First-principles data

| Compound | System | Method | Result |
|---|---|---|---|
| gaseous YS⁻ | singlet, anion of: yttrium monosulfide | ωB97X-D3(BJ) | Hirshfeld charge on the Y atom -0.25 e; Hirshfeld charge on the S atom -0.75 e |
| gaseous YCl3⁻ | doublet, anion of: yttrium trichloride | ωB97X-D3(BJ) | Hirshfeld charge on the Y atom 0.19 e; Hirshfeld charge on each Cl atom -0.40 e; Hirshfeld spin population on the Y atom 0.94; Hirshfeld spin population on each Cl atom 0.02 |
| gaseous YFCl2⁻ | doublet, anion of: dichlorofluoroyttrium | ωB97X-D3(BJ) | Hirshfeld charge on the Y atom 0.21 e; Hirshfeld charge on the F atom -0.40 e; Hirshfeld charge on each Cl atom -0.41 e; Hirshfeld spin population on the Y atom 0.95; Hirshfeld spin population on the F atom 0.01; Hirshfeld spin population on each Cl atom 0.02 |
| gaseous YCl3(PH3) | name: trichloro(phosphine)yttrium | ωB97X-D3(BJ) | Hirshfeld charge on the Y atom 0.63 e; Hirshfeld charge on each Cl atom -0.31 e; Hirshfeld charge on the phosphine ligand 0.30 e |
| gaseous YMeCl2 | name: dichloro(methyl)yttrium | ωB97X-D3(BJ) | Hirshfeld charge on the Y atom 0.91 e; Hirshfeld charge on the methyl ligand -0.28 e; Hirshfeld charge on each Cl atom -0.31 e |
| gaseous Y(SH)2 | name: bis(sulfanyl)yttrium | ωB97X-D3(BJ) | Hirshfeld charge on the Y atom 0.54 e; Hirshfeld charge on each sulfanyl ligand -0.27 e; Hirshfeld spin population on the Y atom 0.93; Hirshfeld spin population on each sulfanyl ligand 0.03 |
| gaseous YI3⁻ | doublet, anion of: yttrium triiodide | ωB97X-D3(BJ) | Hirshfeld charge on the Y atom 0.14 e; Hirshfeld charge on each I atom -0.38 e; Hirshfeld spin population on the Y atom 0.90; Hirshfeld spin population on each I atom 0.03 |
| gaseous YCl2(OiPr)⁻ | doublet, anion of: dichloro(isopropoxo)yttrium | ωB97X-D3(BJ) | Hirshfeld charge on the Y atom 0.20 e; Hirshfeld charge on each Cl atom -0.41 e; Hirshfeld charge on the isopropoxo ligand -0.38 e; Hirshfeld spin population on the Y atom 0.94; Hirshfeld spin population on each Cl atom 0.02; Hirshfeld spin population on the isopropoxo ligand 0.03 |
| gaseous YOBr⁻ | doublet, anion of: bromooxoyttrium | ωB97X-D3(BJ) | Hirshfeld charge on the Y atom 0.13 e; Hirshfeld charge on the O atom -0.69 e; Hirshfeld charge on the Br atom -0.45 e; Hirshfeld spin population on the Y atom 0.97; Hirshfeld spin population on the O atom 0.00; Hirshfeld spin population on the Br atom 0.03 |
| gaseous YBr3 | name: yttrium tribromide | ωB97X-D3(BJ) | Hirshfeld charge on the Y atom 0.77 e; Hirshfeld charge on each Br atom -0.26 e |
| gaseous YCl3(NHMe2)⁺ | doublet, in loosely held pieces, cation of: trichloro(dimethylamine)yttrium | ωB97X-D3(BJ) | Hirshfeld charge on the Y atom 0.91 e; least positive Hirshfeld charge on one Cl atom -0.26 e; most positive Hirshfeld charge on one Cl atom -0.24 e; Hirshfeld spin population on the Y atom 0.00; lowest Hirshfeld spin population on one Cl atom 0.00; highest Hirshfeld spin population on one Cl atom 0.01 |
| gaseous YBr2(NH2)⁺ | doublet, cation of: amidodibromoyttrium | ωB97X-D3(BJ) | Hirshfeld charge on the Y atom 1.02 e; least positive Hirshfeld charge on one Br atom -0.15 e; most positive Hirshfeld charge on one Br atom -0.11 e; Hirshfeld charge on the amido ligand 0.23 e; Hirshfeld spin population on the Y atom 0.01; lowest Hirshfeld spin population on one Br atom 0.00 |
| gaseous YEtCl2⁻ | doublet, rearranged, anion of: dichloro(ethyl)yttrium | ωB97X-D3(BJ) | Hirshfeld charge on the Y atom 0.19 e; Hirshfeld charge on each Cl atom -0.39 e; Hirshfeld spin population on the Y atom 0.93; Hirshfeld spin population on each Cl atom 0.02 |
| gaseous Y(OMe)⁺ | doublet, cation of: methoxoyttrium | ωB97X-D3(BJ) | Hirshfeld charge on the Y atom 1.12 e; Hirshfeld charge on the methoxo ligand -0.12 e; Hirshfeld spin population on the Y atom 0.98; Hirshfeld spin population on the methoxo ligand 0.02 |
| gaseous YH2⁻ | singlet, anion of: yttrium dihydride | ωB97X-D3(BJ) | Hirshfeld charge on the Y atom -0.38 e; Hirshfeld charge on each H atom -0.31 e |
| gaseous YCl2(OMe)⁺ | doublet, cation of: dichloro(methoxo)yttrium | ωB97X-D3(BJ) | Hirshfeld charge on the Y atom 1.07 e; Hirshfeld charge on each Cl atom -0.20 e; Hirshfeld charge on the methoxo ligand 0.33 e; Hirshfeld spin population on the Y atom 0.01; Hirshfeld spin population on each Cl atom 0.01; Hirshfeld spin population on the methoxo ligand 0.96 |
| gaseous YCl2(OEt)⁻ | doublet, anion of: dichloro(ethoxo)yttrium | ωB97X-D3(BJ) | Hirshfeld charge on the Y atom 0.20 e; Hirshfeld charge on each Cl atom -0.41 e; Hirshfeld charge on the ethoxo ligand -0.38 e; Hirshfeld spin population on the Y atom 0.93; Hirshfeld spin population on each Cl atom 0.02; Hirshfeld spin population on the ethoxo ligand 0.03 |
| gaseous YCl3(SMe2)⁺ | doublet, cation of: trichloro(dimethyl sulfide)yttrium | ωB97X-D3(BJ) | Hirshfeld charge on the Y atom 0.85 e; least positive Hirshfeld charge on one Cl atom -0.24 e; most positive Hirshfeld charge on one Cl atom -0.14 e; Hirshfeld charge on the dimethyl sulfide ligand 0.78 e; Hirshfeld spin population on the Y atom 0.01; lowest Hirshfeld spin population on one Cl atom 0.00 |
| gaseous YI2(OH)⁻ | doublet, anion of: hydroxodiiodoyttrium | ωB97X-D3(BJ) | Hirshfeld charge on the Y atom 0.13 e; Hirshfeld charge on each I atom -0.40 e; Hirshfeld charge on the hydroxo ligand -0.33 e; Hirshfeld spin population on the Y atom 0.92; Hirshfeld spin population on each I atom 0.03; Hirshfeld spin population on the hydroxo ligand 0.02 |
| gaseous YCl2(NHMe) | name: dichloro(methylamido)yttrium | ωB97X-D3(BJ) | Hirshfeld charge on the Y atom 0.87 e; Hirshfeld charge on each Cl atom -0.33 e; Hirshfeld charge on the methylamido ligand -0.22 e |
| gaseous YHEt2⁺ | doublet, rearranged, cation of: diethylhydridoyttrium | ωB97X-D3(BJ) | Hirshfeld charge on the Y atom 0.85 e; Hirshfeld spin population on the Y atom 0.13 |
| gaseous YBr⁺ | doublet, cation of: yttrium monobromide | ωB97X-D3(BJ) | Hirshfeld charge on the Y atom 1.09 e; Hirshfeld charge on the Br atom -0.09 e; Hirshfeld spin population on the Y atom 0.98; Hirshfeld spin population on the Br atom 0.02 |
| gaseous YF3 | name: yttrium trifluoride | ωB97X-D3(BJ) | Hirshfeld charge on the Y atom 1.14 e; Hirshfeld charge on each F atom -0.38 e |
| gaseous YH2(NH2)⁺ | doublet, rearranged, cation of: amidodihydridoyttrium | ωB97X-D3(BJ) | Hirshfeld charge on the Y atom 0.88 e; Hirshfeld spin population on the Y atom 0.96 |